ScInCrCl6 (C2) by HSE → largest sphere-integrated Cr moment magnitude 3.45 μ_B
palladium zirconium telluride (Pd2ZrTe3) (No. 11) by r²SCAN+rVV10 → Bader partial charge averaged over Pd sites -0.38 e, Bader partial charge averaged over Zr sites 1.70 e, Bader partial charge averaged over Te sites -0.32 e
strontium manganese nitride (SrMnN3) (No. 63) by r²SCAN → average interband contribution to Im(ε) in the 800–2500 nm range 16
Ba-Pd-Ag-Ga compound Ba2Pd3AgGa4 (No. 115) by r²SCAN → orbital-resolved DOS at EF for Ba 5d (eV⁻¹ per Ba atom) 0.59, orbital-resolved DOS at EF for Pd 4d (eV⁻¹ per Pd atom) 0.22, orbital-resolved DOS at EF for Ag 4d (eV⁻¹ per Ag atom) 0.068, orbital-resolved DOS at EF for Ga 4s (eV⁻¹ per Ga atom) 0.059, orbital-resolved DOS at EF for Ga 4p (eV⁻¹ per Ga atom) 0.71
Ti-Co-Zn compound Ti4CoZn (No. 123) by r²SCAN → magnitude of CQ(Zn) 5.62 MHz, maximum zinc nuclear quadrupole resonance (NQR) frequency 1.68 MHz
C7H5AgN4 (No. 14) by r²SCAN+rVV10 → [101]-direction electron mass 1.4 m_e, electron effective mass me* at 8° to [10−1] 2.4 m_e, electron mass parallel to the b-axis 3.2 m_e
Hf3NbZn2 (P4/mmm) by r²SCAN → interband ε2 at 0.5 eV 46, interband ε2 at 0.75 eV 28, interband ε2 at 1 eV 28, interband ε2 at 1.25 eV 20, interband ε2 at 1.5 eV 21, interband ε2 at 2 eV 19
C14H21NO (P21) by r²SCAN+rVV10 → formation enthalpy -0.13 eV/atom
Cu3 O12 Se4 Tl2 (No. 2) by r²SCAN+U → minimum Se–O interatomic distance 1.64 Å, minimum Cu–O interatomic distance 1.92 Å, minimum Tl–O interatomic distance 2.78 Å
calcium chromium tantalum oxide (Ca2CrTaO6) (No. 11) by r²SCAN+U → stiffness coefficient c11 294 GPa, stiffness coefficient c12 102 GPa, stiffness coefficient c13 136 GPa, stiffness coefficient c22 350 GPa, stiffness coefficient c23 103 GPa, stiffness coefficient c33 306 GPa
Tm-Cr-Al compound TmCr4Al8 (No. 139) by r²SCAN → Bader partial charge averaged over Tm sites 1.52 e, Bader partial charge averaged over Cr sites -0.56 e, Bader partial charge averaged over Al sites 0.09 e
Ca3BiAs (Pmmn) by r²SCAN+rVV10 → a-axis electron effective mass 0.37 m_e, effective mass of electrons along the crystallographic c axis 0.48 m_e, electron mass parallel to the b-axis 1.1 m_e
sodium scandium titanium sulfide (Na2ScTiS4) (No. 10) by r²SCAN → electron effective mass mn* (density of states) 1.1 m_e, effective density of states for electrons at T = 300 K 2.9e+19 per cm³, CB1–CB2 separation within the CBM spin channel 0.29 eV, effective mass (holes) 2.6 m_e, valence band DOS mass 4.9 m_e, effective density of states in the valence band at 300 K 2.7e+20 per cm³
Ba-Au-Sn compound Ba2Au3Sn5 (No. 15) by r²SCAN → N(EF) including spin-orbit coupling 0.27 per eV per atom
Ni-Pd-Pt compound Ni2Pd2Pt (No. 71) by r²SCAN → minimum Ni–Pt interatomic distance 2.62 Å, minimum Ni–Pd interatomic distance 2.63 Å
Y-Ir-Sn compound Y2Ir2Sn (No. 15), recoil-free γ-ray resonance absorption by tin-119 by r²SCAN → δIS (Sn, rel. to CaSnO3 or SnO2) 1.55 mm/s, ΔEQ(Sn) 0.65 mm/s, EFG Vzz (Sn) -7.10 ×10²¹ V/m², EFG asymmetry parameter η at the Sn site 0.83